First-principles data

With r2SCAN, we obtain for In2WO6 in P42/mnm an occupation n_5s per In atom of 0.5, a barycentre of the filled part of the In 5s band referenced to the valence band edge E_v of -5.30 eV, an occupation n_5p per In atom of 0.6, a barycentre of the filled part of the In 5p band referenced to the valence band edge E_v of -3.64 eV, an occupation n_5d per W atom of 2.9 and a barycentre of the filled part of the W 5d band referenced to the valence band edge E_v of -4.44 eV.
Calculations on Cs2HgPuBr6 in Pmmn with r2SCAN+U yield a magnetization M of 0.00 μB per atom.
With r2SCAN+U, we obtain for Ce4AmO9 in Imm2 a mean Bader charge on cerium atoms of 2.36 e, a mean Bader charge on americium atoms of 2.03 e and a mean Bader charge on oxygen atoms of -1.27 e.
Calculations on Sr2Pt3InGa4 in P-4m2 with r2SCAN yield a heat of formation of -0.81 eV/atom.
Calculations on V2Pt in Fmmm with r2SCAN yield a R(450 nm) of 61 %, a R(550 nm) of 61 %, a R(633 nm) of 61 % and a R(650 nm) of 61 %.
Calculations on Sr3Pd6As4P2 in Immm with HSE06 yield a calculated band gap of 0.00 eV.
With r2SCAN, we obtain for Ba2CaRe2N6 in C2/m a mean Bader charge on barium atoms of 1.54 e, a mean Bader charge on calcium atoms of 1.58 e, a mean Bader charge on rhenium atoms of 1.71 e and a mean Bader charge on nitrogen atoms of -1.35 e.
Calculations on GdRhTe in F-43m with r2SCAN with spin–orbit coupling yield a local orbital moment on Gd for spin quantisation along the a axis of 0.004 μB and a local orbital moment on Rh for spin quantisation along the a axis of 0.012 μB.
With r2SCAN+rVV10 shifted to the HSE06 gap, we obtain for C6H12CaN4O9S2 in P-1 a direct-transition absorption onset at α = 1 × 10⁴ cm⁻¹ of 5.94 eV, a calculated absorption onset relative to the band gap of 0.00 eV, a direct-transition absorption onset at α = 10 × 10⁴ cm⁻¹ of 6.18 eV, an α_dir(589 nm) of 0.00 per μm and a theoretical maximum power conversion efficiency of a 0.5 μm thick solar cell from direct absorption of 0.0 %.
Calculations on AuCu3-type GdSn3 with r2SCAN yield a magnetization M of 0.00 μB per atom.
With r2SCAN+rVV10, we obtain for Fr4InSbCl12 in P4/mmm a mean Bader charge on francium atoms of 0.88 e, a mean Bader charge on indium atoms of 1.73 e, a mean Bader charge on antimony atoms of 2.34 e and a mean Bader charge on chlorine atoms of -0.63 e.
With r2SCAN+rVV10, we obtain for Ho2Te5 in Cmcm a rigidity modulus of 26.7 GPa, a modulus of elasticity of 68.4 GPa, a Poisson's ratio (μ) of 0.28, a mass density of 7.90 g/cc, a bulk modulus of elasticity of 49.3 GPa and a universal anisotropic index of 1.3.
Calculations on Ba2Pt6AlSi in R-3m with r2SCAN yield a R(450 nm) of 53 %, a R(550 nm) of 51 %, a R(633 nm) of 50 % and a R(650 nm) of 51 %.
Calculations on Pd7SnP2 in I4/mmm with r2SCAN yield an occupation n_3p per P atom of 3.5 and a mean energy of the filled phosphorus 3p states measured from the Fermi level of -5.45 eV.
With r2SCAN, we obtain for CsAlSnF6 in Cm a heat of formation of -3.21 eV/atom.
Calculations on Sn2P2S6 in R-3 with r2SCAN+rVV10 (remark: elastically unstable) yield a mass density of 3.39 g/cc. Experiment gives Sn2P2S6 (monoclinic, first modification) a density of 3.55 g/cm³ (X-ray density).
Calculations on Ti4Ga3 in P6_3/m with r2SCAN yield a d_NN(Ti–Ga) of 2.62 Å.
Calculations on Y6NiI10 in P-1 with r2SCAN+rVV10 yield an occupation n_4d per Y atom of 2.0, a barycentre of the filled part of the Y 4d band referenced to the valence band edge E_v of -2.63 eV, an occupation n_3d per Ni atom of 8.6, a barycentre of the filled part of the Ni 3d band referenced to the valence band edge E_v of -2.27 eV, an occupation n_5p per I atom of 5.3 and a barycentre of the filled part of the I 5p band referenced to the valence band edge E_v of -3.99 eV.
Calculations on Ca2ZnSb2 in Cmc2_1 with HSE06 yield a calculated band gap of 0.68 eV.
With r2SCAN, we obtain for V5Fe6Ni in Immm a volume per atom of 12.4 Å³ per atom.
Calculations on Ag5ZnAl2 in Pbam with r2SCAN yield a volume per atom of 16.2 Å³ per atom.
Calculations on Tl2NpI2Cl4 in C2/m with r2SCAN+rVV10 yield a local magnetic moment on Np of 2.87 μB.
With r2SCAN, we obtain for 121Sb Mössbauer spectroscopy of Ti2Sb in Pnma a chemical isomer shift of antimony with respect to InSb of 2.26 mm/s, a Sb quadrupole coupling constant of -2.15 mm/s, a zz component of the Sb electric-field-gradient tensor in its principal axis system of 4.91 ×10²¹ V/m² and an EFG asymmetry parameter η at the Sb site of 0.69.
Calculations on Ti3Ag4 in I4/mmm with r2SCAN (remark: metallic, and in good metals electrons carry most of the heat) yield a B/G of 2.53, a compressional wave velocity of 4.86 km/s, a v_t of 2.47 km/s, a mean sound velocity v_m of 2.77 km/s, a T_D of 322 K and a minimum lattice thermal conductivity of 0.83 W/(m·K).